| crystal | symmetry | functional | result |
|---|---|---|---|
| Rh3InGa2 | P4/mmm | DFT (r2SCAN) | Rh 4d PDOS at EF (states/eV/Rh atom) 0.36; In 5s PDOS at EF (states/eV/In atom) 0.018; In 5p PDOS at EF (states/eV/In atom) 0.17; Ga 4s PDOS at EF (states/eV/Ga atom) 0.019; Ga 4p PDOS at EF (states/eV/Ga atom) 0.12 |
| KCl2F8 | I422 | DFT (r2SCAN) | number of electrons in occupied 3p states per K atom 6.0; K 3p-band center vs. EF (occupied states) -10.28 eV; number of electrons in occupied 3p states per Cl atom 3.2; Cl 3p-band center vs. EF (occupied states) -5.50 eV; number of electrons in occupied 2p states per F atom 5.4; F 2p-band center vs. EF (occupied states) -2.85 eV |
| Ba3Ti4Nb4O21 | C2/c | r2SCAN+SOC | spin-splitting energy ΔE (VB) 0.00 meV; spin-splitting coefficient αVB 0.00 eV Å; conduction band spin-splitting energy 0.00 meV; conduction-band spin-splitting constant α 0.00 eV Å |
| WPd7 | I4/mmm | DFT (r2SCAN) | W 5d PDOS at EF (states/eV/W atom) 1.75; Pd 4d PDOS at EF (states/eV/Pd atom) 0.48 |